DFT results

At the r2SCAN meta-GGA level, the (100) surface of TiV2Mn [Immm] (8.8 Å film) (remark: doubtful) shows an electronic density of states near the Fermi level (within about 0.2 eV) of 0.885 states/eV per atom, a spin polarization ratio near the Fermi energy of 21.10 % and a maximum local spin moment of 4.099 μB.

According to HSE06 hybrid DFT, the (010) surface of RbInP [C2/m] (4.2 Å slab) has a CBM depth below vacuum of 1.36 eV.

At the r2SCAN+D3(BJ)+SOC level, the (11-20) surface of TiPo [P6_3/mmc] (7.4 Å slab) shows a work function of 3.90 eV.

At the r2SCAN meta-GGA level, the (10-10) surface of PbSnS2 [P-3m1] (8.3 Å slab) (remark: doubtful: the cells may differ in a second way, such as a distortion that only some of them made, so their differences needn't come from the stated change) shows an ionization potential of 4.41 eV.

According to OFR2, LaRhSi2 [P2_1/m] has an electronic density of states near the Fermi level (within about 0.2 eV) of 0.654 states/eV per atom.

According to optB88-vdW, a neutral missing Te atom (v_Te) (site 1 of 3) in Ti5Te8 [C2/m] (26-atom simulation cell) has an electronic density of states near the Fermi level (within about 0.4 eV) of 0.947 states/eV per atom.

At the r2SCAN meta-GGA level, the (110) surface of Ru4Pt3 [I4/mmm] (7.6 Å slab) shows a mean nearest-neighbour distance of 2.577 angstrom, an extent of the slab's atomic coordinates along the surface normal of 5.740 angstrom and a closest atom–atom distance of 2.494 angstrom.

According to HSE06 hybrid DFT, the (11-20) surface of CdZn3Se3Te [P3m1] (6.2 Å slab) has a CBM depth below vacuum of 3.38 eV.

At the r2SCAN+rVV10 level, Cl substituting for Te (site 2 of 2) in Pt2S2SeTe [P3m1] (1 in 6) shows a ΔE_sub of -0.03 eV.

At the r2SCAN+SOC level, the (001) surface of Li3Ba2NbN4 [C2/c] (19.1 Å slab) shows a calculated minimum direct band gap of 2.040 eV.

At the r2SCAN meta-GGA level, a Si dopant on a Zn site (Si_Zn) in kesterite-type Cu2ZnGeS4 (1/5 substitution) shows a lattice parameter a of 5.321 angstrom, a c-axis length of 10.62 angstrom, a ⟨d⟩ from the doped site to its 4 NNs of 2.159 angstrom and a relative change in volume per atom of 1.472 %.

According to r2SCAN meta-GGA, a neutral P vacancy in Y8GeP3S4 [R-3m] (32-atom cell) has a mean outward NN displacement Δr around the defect of 0.042 angstrom and a maximum host-atom displacement of 0.048 angstrom.

According to r2SCAN meta-GGA, WP4 [C2/c] has a lattice parameter a of 5.323 angstrom, a unit cell dimension b of 11.15 angstrom, a c-axis length of 5.876 angstrom, a mass per unit volume of 6.279 g/cc, a mean nearest-neighbour distance of 2.243 angstrom and a conventional unit cell angle β of 111.0 °.

According to PET-OMAD-S (machine-learned potential), the (11-20) surface of BaAgSi [P6_3/mmc] (6.6 Å slab) has a surface energy per unit area of 0.75 J/m2.

According to rev-vdW-DF2, a neutral Sn-on-Ir antisite in Sc3Ir2CoSn3 [P-62m] (27-atom cell, from the pure elements) (remark: doubtful: it includes the strain energy of another functional's geometry) has a formation energy of 1.20 eV.

According to OFR2, Ti6Ge2Si [P31m] has an electronic density of states near the Fermi level (within about 0.4 eV) of 0.684 states/eV per atom.